Calculated properties

We ran r2SCAN+rVV10 with HSE06 band edges on a film of Mg2Sn(110) on KBr(100) and found that its ΔE_v (film relative to the substrate) is 4.84 eV and its ΔE_c (film relative to the substrate) is -0.635 eV.

When the AlGaN (81.25% Al)/AlGaN (6.25% Al) interface, coherently strained to (0001)-oriented GaN is calculated with HSE06 with spin–orbit coupling (remark: this method failed a lab check: barrier for holes), the ΔE_v (first layer relative to the second layer) is -0.385 eV.

When Au(001) deposited on LaOBr(001) (matlockite type) is calculated with r2SCAN+rVV10, the interface distance d_int is 2.98 Å.

We ran r2SCAN+rVV10 on Ni3P(110)/Ag2BaS2(0001) (remark: this method failed a lab check: work of separation) and found that its work of interfacial separation is 1.24 J/m².